DFT results

Within LDA, a (11$\bar{2}$0) slab of NaBeP (P$\bar{6}$m2) (3.7 Å thick layer) is found to have an ionization potential of 3.43 eV. Within HSE06, the (11-20) surface of CsAcS2 (R3m) (6.6 Å film) is found to have an ionization potential of 4.31 eV. The (101) surface of ZnSe (P42/mnm) (10.4 Å film) was studied in rev-vdW-DF2, where its ionization potential equals 5.90 eV. Experiment gives ZnSe (F-43m) an ionisation energy of 6.82 eV (vacuum-cleaved surface). The (001) surface of BaCu2S2 (Pnma) (20.4 Å film) was studied in HSE06, where its ionization potential equals 3.40 eV. Within PBEsol, a (001) slab of CaCO$_3$-IIIb (12.4 Å thick layer) is found to have an ionization potential of 5.82 eV. A (100) slab of BaSrCdAs$_2$ (Cmc2$_1$) (9.0 Å thick layer) was studied in TM, where its ionization potential equals 3.65 eV. Within r2SCAN, a (010) slab of CsMgInAs$_2$ (C2/m) (8.8 Å thick layer) is found to have an ionization potential of 3.77 eV. A (100) slab of MgAg$_2$GeTe$_4$ (I$\bar{4}$2m) (6.3 Å thick layer) was studied in r2SCAN, where its ionization potential equals 5.63 eV. Within r2SCAN, the (11-20) surface of MgCu2Se2 (R-3m) (11.7 Å film) is found to have an ionization potential of 4.97 eV. Within HSE12+SOC, the (110) surface of BaSiF6 (Fm-3m) (15.1 Å film) is found to have an ionization potential of 9.38 eV. Within HSE06, a (010) slab of Na$_2$CrF$_4$ (P2$_1$/c) (4.7 Å thick layer) is found to have an ionization potential of 4.68 eV. Within r2SCAN, the (110) surface of BiAsSe (Pnma) (3.5 Å film) is found to have an ionization potential of 5.19 eV. A (11$\bar{2}$0) slab of Cd$_4$ZnSSe$_4$ (R3m) (6.3 Å thick layer) was studied in HSE06, where its ionization potential equals 6.24 eV. A sheet of Hf$_2$Sn$_3$S$_9$Se (Cm) (2 ML) was studied in TASK, where its ionization potential equals 6.72 eV. A (100) slab of ordered Hg$_{0.6}$Zn$_{0.4}$Te (C2) (20.0 Å thick layer) was studied in HISS, where its ionization potential equals 5.94 eV. Within BEEF-vdW, the (10-10) surface of Cs2InBiI6 (R-3) (5.1 Å film) is found to have an ionization potential of 5.27 eV.